Simulation summary

* clean ruthenium (0001) surface, reaction Ru(tmm)(CO)3 → Ru(tmm)(CO)2* + CO* (Ru(tmm)(CO)3 = tricarbonyl(trimethylenemethane)ruthenium) at a full inhibitor layer of FC6H4NH2 (bound by FC6H4NH2 → C6H5NF* + ½ H2; 2.5 per nm²), less one molecule per cell,, 1.57 nm² periodic slab model: r2SCAN+rVV10 Bader charge of the reacting C atom at the transition state 0.52 e